compound  space group  functional  isotropic shear modulus μ (Hill approximation) [GPa]  modulus of elasticity (Hill average) [GPa]  elastic modulus C11 [GPa]  elastic modulus C12 [GPa]  elastic modulus C13 [GPa]  elastic modulus C33 [GPa]
HfMoC  P3m1  PET-OMat-S (machine-learned potential)  82.86  218.1  360.8  106.3  124.4  348.5